{"compound": "Ge3S3Se2Sn3Te", "space_group": "Cm", "method": "CAM-B3LYP", "remark": "doubtful: it includes the strain energy of another functional's geometry", "E_mix (ref. SnGeSTe and SnGeSSe, both R3m) [meV atom⁻¹]": -1.357}